We ran RPBE ΔSCF on r²SCAN+rVV10 geometries on a surface Ni atom (bonded to 4 Si, and to Cl of the adsorbate; 0.1 Å above the adsorbate-free surface's top heavy atom) beside reacted PCl3 (split into Cl2P (on Ni and Si) and Cl (on Si)) on bare Pnma-NiSi(010) (shortest cell edge along b) (at a coverage of 0.89/nm²) (remark: its lab check passed, but had no case like this; the thin slab distorts; the surface is metastable, as it has a lower form; other products may be lower) and found that its core-level Ni 2p3/2 binding-energy shift (relative to the substrate's own line) is -0.88 eV.